DFT results

r2SCAN+rVV10 gives a tetragonal Co1 Hf1 Si1(100) slab in P4/nmm (11.1 Å thick) a DOS near EF (about ±0.2 eV) of 0.650 states/eV per atom.
PBEsol+DMFT gives tetragonal Mo1 O6 Sn2 in P42/mnm a long-time d-shell moment in the paramagnet (maximum over sites) of 1.807 μB and a maximum equal-time d-shell moment of 2.151 μB.
HISS gives the (11-20) facet of hexagonal nickel carbide (Ni3C) in P6322 (6.8 Å thick) (remark: doubtful: it includes the strain energy of another functional's geometry) a specific surface energy of 2.35 J m-2.
r2SCAN gives V_Al× in cubic Al1 F6 Na1 Tl2 in Fm-3m (40-atom simulation cell) (remark: doubtful: the result may have an error that comes from the set-up or the analysis) a maximum spin magnetic moment on a single atom of 0.233 μB.
PBEsol+SOC gives Li2IrI2Br4 in C2/m a DOS near EF (about ±0.4 eV) of 0.438 states/eV per atom.
HSE06 gives the (100) surface of BaCaCdPAs in Cmc21 (8.7 Å film) an ionization potential (IP) of 3.98 eV.
r2SCAN gives P_Sb in cubic Co1 Sb1 Zn1 in F-43m (1 out of 8) a ΔE_sub of -0.19 eV.
AM05 gives Al substituting for Zn in BaLaAu2Zn2 in P-3m1 (1 in 8) a DOS near EF (about ±0.4 eV) of 0.708 states/eV per atom.
PBEsol predicts that rhombohedral Cr3 Mn3 Te8 in R-3m has a DOS near EF (about ±0.4 eV) of 0.711 states/eV per atom, a spin polarisation near the Fermi level of -25.95 % and a maximum spin magnetic moment on a single atom of 4.085 μB.
LDA gives a monoclinic As1 Ga1 In2 P2(010) slab in Cm (6.1 Å thick) an E_vac − E_CBM of 4.70 eV.
r2SCAN+SOC predicts that In_Si in orthorhombic Ni3 Ru1 Si8 in Fmmm (1 out of 16) has a DOS near EF (about ±0.4 eV) of 0.238 states/eV per atom.
PBEsol gives a tetragonal Ga1 Pt5 Zn4(101) slab in P4/mmm (8.4 Å thick) a work function φ of 4.97 eV.
sX-LDA gives Nd2O2S in P-3m1 a net magnetization of 1.20 μB per atom.
r2SCAN+rVV10 gives the (110) surface of NiBi2 in Pa-3 (4.6 Å film) (remark: doubtful: it includes the strain energy of another functional's geometry) a specific surface energy of 0.53 J m-2.
SOGGA gives the (11-20) surface of Ca2LaBiO6 in R-3 (12.0 Å film) (remark: doubtful: it includes the strain energy of another functional's geometry) a specific surface energy of 0.93 J m-2.
vdW-DF3-opt2 predicts that C substituting for N in antiperovskite Sc3InN in Pm-3m (1 in 8) has a DOS near EF (about ±0.4 eV) of 0.440 states/eV per atom.